Computed values

[r2SCAN+rVV10] AgSnTe2 (Pmmn): magnetization M = 0.0 Bohr magnetons per atom